Computed values

compound, symmetry, system, functional, electron effective mass [m_0]
KAsHf2O6, Amm2, at 3 GPa, PBEsol, 1.12
strontium zinc oxide (SrZn2O3), Immm, -, HSEsol, 0.31